Computed values

compound	system	theory	remark	zero-point correction to the activation barrier (from an intermediate) [eV]	zero-point energy correction to the transition-state energy relative to the separated reactants [eV]	ΔZPE_ads (pre-reaction state) [eV]	ΔZPVE from isolated reactants to isolated products [eV]
OH-terminated amorphous SiO2 (4.1 OH nm⁻²)	reaction O-H* + SiH3(NsBu2) → O-SiH3* + HNsBu2 (first ligand exchange; NsBu2 = di-sec-butylamido), in-plane supercell area of 1.45 nm²	r2SCAN+rVV10	one patch of a glass that a learned potential made	-0.02	-0.09	0.01	0.03